[r2SCAN+rVV10] hydrogen-terminated Si(001)-2×1 surface with SB steps in the non-rebonded configuration, reaction AsH3(g) + H* → AsH2* + H2(g) (exchange with a surface group; the two bonds swap partners) at a surface Si atom at a step's edge, surface cell area 4.73 nm² (remark: not checked against measurements): adsorption energy prior to reaction, negative for binding = -0.21 eV, E(separated products) − E(separated reactants) = -0.30 eV, energy change from separated reactants to products still adsorbed on the surface = -0.32 eV, energy of desorption of the gaseous product = 0.02 eV